Simulation summary

Within r2SCAN meta-GGA, the (010) surface of Pb2Sn2SeTe3 [C2/m] (11.1 Å film) is found to have an electron affinity (EA) of 4.22 eV. Within SOGGA, the (100) facet of Al1 As1 In2 N2 [#44] (5.5 Å film) is found to have an electron affinity (EA) of 4.55 eV. A freestanding sheet of Bi1 Sb3 Te6 [#6] (1 layer) was studied in DFT-LDA, where its electron affinity (EA) equals 4.52 eV. Within DFT (PBEsol), the (11-20) facet of Ca1 Hg1 Sn1 [#186] (9.6 Å film) is found to have an electron affinity (EA) of 3.07 eV. Within DFT (PBEsol), the (001) facet of Cr1 F6 Na1 [#225] (4.1 Å film) is found to have an electron affinity (EA) of 7.05 eV. A freestanding sheet of HfS2 (hafnium(IV) sulfide) was studied in WC, where its electron affinity (EA) equals 5.15 eV. The (11-20) facet of Ga4 In1 P5 [#160] (5.9 Å film) was studied in HSE06 hybrid DFT, where its electron affinity (EA) equals 4.69 eV. The (010) facet of As1 Fr1 Li2 [#59] (14.1 Å film) was studied in BLYP, where its electron affinity (EA) equals 1.90 eV.